Simulation summary

## CH3O-covered Ni/Si-terminated NiSi(010) (b < a < c setting), 1.16 nm² cell
optB88-vdW//rev-vdW-DF2 results
remark: not checked against measurements; the surface itself rearranges
average formation energy per adsorbate at a coverage of 8.7 nm⁻², relative to gas-phase CH4, H2O and H2: 0.01 eV
average formation energy per adsorbate at a coverage of 9.5 nm⁻², relative to gas-phase CH4, H2O and H2: 0.15 eV

## gaseous NbF4Cl
PBE0-D3(BJ) results
dipole moment: 0.84 D
orbital energy of the HOMO: -10.54 eV
calculated E_LUMO − E_HOMO: 6.91 eV
ZPVE: 27.4 kJ mol⁻¹
S⦵(298 K): 364 J/(mol K)
harmonic wavenumber of the strongest infrared band: 700 cm-1

## gas-phase dissociation Al(EtCp)Me2⁻ (rearranged) → AlMe2 + EtCp⁻
ωB97M-V//ωB97X-D3(BJ) results
remark: not checked against measurements; the ion is at best metastable
dissociation energy D_0: 1.63 eV

## boron segregated at the Mo(001)∥TiN(001) coincidence interface, one solute atom per 0.79 nm², matched at 8:9 surface cells, rotated by 45°, TiN strained by -0.7% and -0.7%
RPBE results
remark: not checked against measurements; an idealized interface, with no sites tried inside the TiN
solute trapping energy at the most stable trap site relative to an interstitial site in bulk Mo, negative if trapped: -2.62 eV

## antimony-doped In2O3 (Ia-3) containing 9.5×10²⁰ cm⁻³ of substitutional Sb_In (3.12% of that sublattice), periodic array of neutral dopants, site beside 6 O, at the undoped r2SCAN lattice, site symmetry -3, no spin-orbit coupling
TASK on r²SCAN geometries results
remark: not checked against measurements; another form is close in energy, and other methods may prefer it; its carriers just fill a band of the ordered array, and might be free in a random alloy
scattering potential of the dopant for conduction electrons (product of cell volume and r.m.s. matrix element, wave vector change 0.62 Å⁻¹, 1.21 eV from the band edge): 210 eV Å³

## P21/c monoclinic phase of ZrO2 with Gd dopants at 6.25% of cation sites and charge-neutralizing O vacancies at 1.56% of sites, clamped to the polar phase's (001) plane at +1% biaxial strain, in its own lowest orientation, one quasi-random Zr30Gd2O63 cell
r2SCAN meta-GGA results
remark: not checked against measurements
tr(ε^S)/3 (static, relative): 20.6
out-of-plane static permittivity at fixed strain, long axis along the film normal and twofold axis in plane: 17.4
one third of the trace of the optical dielectric tensor: 4.79
lowest principal static dielectric constant at constant strain: 17.1
median principal value of the static relative permittivity tensor, constant strain: 22.0
maximum principal value of the clamped static dielectric tensor (constant strain): 22.6

## gas-phase reaction Hf(OiPr)4 → Hf(OiPr)3 + OiPr
a collision-limit estimate on r²SCAN-D4//PBE0-D3(BJ) results
remark: not checked against measurements
log10 of an upper bound on the high-pressure rate constant in s⁻¹ at 200 °C: -31.5
log10 of an upper bound on the high-pressure rate constant in s⁻¹ at 300 °C: -22.3
log10 of an upper bound on the high-pressure rate constant in s⁻¹ at 400 °C: -15.9

## Zn adatom on bare TiN(111), Ti-terminated
transition-state theory on r²SCAN+rVV10 with rev-vdW-DF2's prefactor results
remark: this method missed its lab check on barriers; the program warned about an electronic state; the slab's magnetism may be an artefact
adatom hop rate per path along the easy diffusion direction at 25 °C: 2.1e+10 s⁻¹
adatom hop rate per path along the easy diffusion direction at 100 °C: 5.2e+10 s⁻¹

## hydroxylated m-HfO2(-111) with 2.3 terminal and 2.3 bridging OH groups per nm², band of the Hf-O stretch of O bonded to Hf and Si (mixed with the skeletal bend at Si bonded to three C and O; one mode per cell) at the reacting site after the step O-H* + SiMe3Cl → O-SiMe3* + HCl, 1.3 nm² cell
DFT (PBEsol) results
remark: such values missed their lab check in r2SCAN+rVV10; the product may have lower forms; less sure, as it couples to atoms that were held
harmonic wavenumber: 410 cm-1

## yttrium monosilicide (#63), migration of a lattice Y atom into a neighboring V_Y site, 3.84 Å jump with fractional vector 0, 0, -1
PBEsol + a wind-force scattering model results
remark: the same calculation in r2SCAN missed its lab check; its sign is often wrong in transition metals
wind effective valence times resistivity, K, with the current parallel to the atomic jump (negative sign for a wind force along the electron flow): -247 μΩ-cm

## NH3* dissociation to NH2* and H* on the PhEt-covered Mo(110) surface (1.1 PhEt/nm²), 1.75 nm² cell, PhEt: ethylbenzene
harmonic transition-state theory on rev-vdW-DF2 results
remark: this method missed its lab check on clean surfaces' barriers; any barrier to entering the layer is left out
decadic logarithm of the reactive sticking coefficient at 300 °C in the absence of blocking by the layer: -0.3

## SiO2 on Si(001) (model 2), O atom (bonded to 2 Si at 1.62 to 1.64 Å with an angle of 137°; 2.7 Å from the defect's centre; 0.6 Å into the amorphous SiO2 from the interface) at interstitial H (charge +1; 1.9 Å into the Si from the interface) in a stack
r²SCAN ΔSCF on HSE06 geometries results
remark: atoms' shifts narrowly missed their lab check; one small model of the interface
O 1s binding energy shift relative to the average inside the defect-free amorphous SiO2: 0.01 eV